Calculated properties

reaction of adsorbed Ru(acac)2 with adsorbed O to Ru(acac)* + CH3C(O)2CHC(CH3)O* on Ru(10-11), acac: acetylacetonate by harmonic transition-state theory on RPBE//rev-vdW-DF2 (remark: close to its periodic image, so may depend on the cell's size; the path may rise further; a much lower path may exist; only an estimate, as no saddle converged) => log10 of the reverse rate constant in s⁻¹ at 300 °C, per site at unit coverages -5.2
the reaction Si2Cl6* → 2 SiCl3* on Si-terminated PtSi(011) (axes b < a < c) precovered with 3.8 PF3 per nm², 1.58 nm² cell by harmonic transition-state theory on r2SCAN+rVV10//rev-vdW-DF2 (remark: the same calculation in rev-vdW-DF2 missed its lab check on clean surfaces' barriers; the layer has a lower arrangement that the search missed; the surface itself rearranges; only an estimate, as no saddle converged; may be too fast, as any rise to the separated fragments isn't counted) => 200 °C forward rate constant, log10(k/s⁻¹) 1.2, 300 °C forward rate constant, log10(k/s⁻¹) 3.0, 400 °C forward rate constant, log10(k/s⁻¹) 4.2, decadic logarithm of the reactive sticking coefficient at 300 °C in the absence of blocking by the layer -9.5
wurtzite AlN (P63mc, #186), defect pair of Hf replacing Al and Y replacing Al, charge -1, spin 1, about Cs symmetry, nucleus: N with 2 Al at 1.80 Å, 1 Hf at 2.12 Å and 1 Y at 2.20 Å, 2.12 Å from the atom with the most spin by DD-PBE0 on HSE06 geometries => isotropic part of the nitrogen-14 hyperfine tensor -0.63 MHz, axial part b of the ¹⁴N hyperfine interaction (A∥ = a_iso + 2b) -0.98 MHz, ¹⁴N quadrupole coupling constant e²qQ/h -1.00 MHz, ∫(ρ↑ − ρ↓) dV over the atom's Voronoi cell 0.118 electrons
clean Ir(111), ordered monolayer of the phosphonic acid C11H23O3P (R-PO(OH)2 → RPO3H* + ½ H2, R = undec-10-enyl), 4.49 molecules/nm², 2 per cell by BEEF-vdW on rev-vdW-DF2 geometries (remark: this kind of calculation missed its lab check; such changes were mostly too negative) => Φ_coated − Φ_uncoated -2.18 eV
Rh(EtCp)(chd) adsorbed on Rh(211) precovered with 7.3 CO per nm², 1.78 nm² cell, chd: 1,3-cyclohexadiene by RPBE//rev-vdW-DF2 (remark: the same calculation in rev-vdW-DF2 missed its lab check on clean surfaces; an adsorbate's ring lies on the surface, and has nearly left its metal; it binds differently on the clean surface) => adsorption energy relative to that on the clean surface (positive = destabilized) 1.41 eV
alpha-Al2O3 (R-3c), Ta on Al's site, net spin 3 μB at charge -1 and 2 μB at charge -2 by DFT-HSE06 => ε(-1/-2) − E_v 7.79 eV, E_c − ε(-1/-2) 0.33 eV
rutile SnO2 (P42/mnm, #136), Tc replacing Sn, charge 0, spin 3/2, about D2h symmetry, nucleus: O with 1 Tc at 2.02 Å and 2 Sn at 2.07 Å, 2.02 Å from the atom with the most spin, mean of 4 alike by r2SCAN on HSE06 geometries => ¹⁷O NQCC 5.92 MHz, ∫(ρ↑ − ρ↓) dV over the atom's Voronoi cell 0.086 electrons
orthorhombic TiSi (Pnma, #62), Ti vacancy (v_Ti) diffusion, self-diffusion, a the longest and b the shortest cell axis by RPBE on r2SCAN geometries (remark: not checked against measurements; activation energies built on it missed their lab check) => 3D migration barrier 3.30 eV
MgSiO3 glass, one Ar atom, at one cell's bottleneck, in a ring of 3 Mg, 3 Si and 6 O atoms, centred 1.05 Å from the nearest atom of the undisturbed glass, closest contact Ar to Mg 2.29 Å by r2SCAN on r2SCAN+rVV10 geometries (remark: not checked against measurements; a learned potential made the glass; bonds of the glass change; a lower path may be missing) => energy barrier for permeation from the gas phase to the highest saddle point on the most favourable path through the glass 4.05 eV, diffusion activation energy E_D (maximum along the most favourable pathway through the glass, measured from the most stable site) 3.59 eV
monoclinic HfO2 (P21/c, #14), defect pair of Sc replacing Hf and Ta replacing Hf, charge -1, spin 1/2, about C1 symmetry, nucleus: O with 1 Hf at 2.01 Å, 1 Ta at 2.02 Å and 1 Sc at 2.15 Å, 2.02 Å from the atom with the most spin by r2SCAN on HSE06 geometries => ¹⁷O NQCC -1.43 MHz, ∫(ρ↑ − ρ↓) dV over the atom's Voronoi cell 0.037 electrons
aqueous half-reaction [TeOF4(OH)]⁻ + 2 H⁺ + 2 e⁻ ⇌ [TeF4(OH)]⁻ + H2O by ωB97M-V/SMD//B3LYP-D4 with 12 explicit outer waters (remark: the method's mean absolute error on like measurements is 0.19 V) => standard electrode potential relative to the standard hydrogen electrode (SHE) 1.26 V
intermediate in the aqueous oxidation of the Ge-Si bond of GeH(SiH3)2-SiH3 (a cluster model of SiGe) by H2O2 with NH3, 3 further explicit waters, etchant at 1 mol/L, its parts already together, multistep oxidation; at this point: with the bond whole by ωB97M-V/SMD//B3LYP-D4 => Wiberg bond order between the central Ge and the leaving Si 0.94, IAO atomic charge at the Ge centre -0.14 e, charge of the departing Si atom in the intrinsic atomic orbital basis 0.56 e
Fe-on-In substitutional defect near the amorphous HfO2/amorphous In3GaZn2O8 heterointerface, 0.7 Å from interface 2 in a-In3GaZn2O8, coordinated by 6 O by DFT-r2SCAN (remark: one site in one model; the glass itself may hold the carrier; includes a wider rearrangement of the stack) => (+1/0) charge transition level above the a-In3GaZn2O8 VBM 0.95 eV
near-interface H interstitial in SiO2/Ge(001), z = 0.4 Å into a-SiO2 (z = 0 at interface 2), nearest bonded atoms 1 O at q = +1 and 1 O at q = -1 by DFT-HSE06 (remark: one site in one model) => spin-only total magnetic moment of the supercell, charge state +1 0.00 μB, d_min of the H atom (bond to O, q = +1) 0.968 angstrom, net atomic charge on the H atom from IAO population analysis, charge state +1 0.43 e
substitutional C on the Si site near the SiO2/4H-SiC(11-20) interface, 2.1 Å from interface 2 in a-SiO2, coordinated by 4 O by HISS (remark: one site in one model; not converged with the cell's size; the same calculation in HSE06 missed its lab check) => effective correlation energy U (negative for negative-U behavior), charge state +1 0.43 eV
reaction Ni(CH2CHCH2)(Cp)* → Ni(CH2CHCH2)* + (Cp)* on Si-terminated NiSi2(111) precovered with 5.2 I per nm², A = 1.15 nm² by optB88-vdW//rev-vdW-DF2 (remark: the same calculation in rev-vdW-DF2 missed its lab check on clean surfaces' barriers; any barrier to entering the layer is left out; DFT didn't follow the whole path) => transition-state level on the energy profile, with the gas-phase reactant as zero -0.22 eV
vapor-phase conversion of IrCl(CO)2 into Ir(C2H5)ClI(CO)2 via CH3CH2I oxidative addition by ωB97X-D3(BJ) => entropy of the singlet transition state relative to the separated reactants at 298 K and 1 bar -180.3 J/(mol K), ΔZPVE from the separated reactants to the singlet TS -0.4 kJ/mol
cubic ordered Mg0.75Cd0.25Te (P-43m, #215), F replacing Te, ordered alloy by r2SCAN+rVV10 with HSE06 band edges (remark: spin-orbit coupling matters here, and is left out; the host's gap may be too narrow; this method missed its lab check) => ε(+1/-1) − E_v 1.83 eV, E_c − ε(+1/-1) 0.92 eV
amorphous In-Zn oxide (In:Zn = 1:5), O atom (neighbours Zn at 1.92 Å (which has 3 O), Zn at 1.94 Å (4 O), In at 2.13 Å (6 O); 3.17 Å from the defect) at interstitial H (charge -1; as H on metal; nearest metals Zn at 1.7 Å, Zn at 1.7 Å, Zn at 1.7 Å, Zn at 3.3 Å and Zn at 3.4 Å) by DFT-r2SCAN (remark: not checked against measurements; a learned potential made the glass; usually not the lowest form at this charge; without the cell's charged background, about 0.2 eV higher per unit of positive charge; with the core hole its sign may differ) => ΔE_B(O 1s, initial state) with respect to the pristine-film O average -0.61 eV, O 1s BE shift (initial state only, same atom, defective minus pristine) -0.66 eV
tetragonal ZrO2 (P42/nmc, #137), decohesion between adjacent (101) planes, tetragonal structure, split between layers separated by 1.17 Å, exposing O on each face by HSE06 on r2SCAN geometries (remark: not checked against measurements) => relaxed work of separation W_sep in the 1×1 surface cell (both surfaces combined) 2.37 J m⁻²
fluorinated bixbyite Y2O3(111), with 3.1 F per nm², reaction YI* + 2 F* → Y vacancy + YF2I(g) at a top Y atom (originally bonded to 3 O and 3 F), 1.94 nm² cell by r2SCAN+rVV10 (remark: not checked against measurements; a state may be metastable) => etch product desorption energy 8.68 eV
argutite (GeO2), Hg replacing Ge, net spin moment: 2 μB for charge 0, 1 μB for charge -1 by DD-r2SCAN => ε(0/-1) − E_v 2.20 eV, E_c − ε(0/-1) 2.80 eV
C-substituted perovskite BaTiO3 (1 C on Ti sites per 8 formula units), space group R3m, zero stress, pseudocubic axes with a ≤ b ≤ c by r2SCAN+rVV10 (remark: this method missed its lab check; functionals give different forms of the perovskite cell; the cell is polar, so this may be a frozen ferroelectric's response) => soft-mode frequency (E ∥ a) 171 cm^-1, soft-mode wavenumber along b 171 cm^-1, soft-mode frequency along the c axis 171 cm^-1, soft-mode fraction of the ionic dielectric constant along a 0.23, ratio of the soft-mode dielectric strength to the ionic permittivity along b 0.23, relative contribution of the soft mode to the lattice dielectric constant along c 0.23
4H-SiC (P63mc), P on Si's site next to vanadium (V, which isn't a vacancy) on Si's site, 4H polytype, charge 0, C1 symmetry, local vibrational mode: the only one, mostly of atoms other than the defect's P, in a phonon gap by DFT-r2SCAN (remark: its lab check passed, but had no case like this) => harmonic vibrational frequency 674 cm^-1, wavenumber ν̃ in the harmonic approximation (C-13 rather than C-12 at a site 1.76 Å away from the defect's P) 656 cm^-1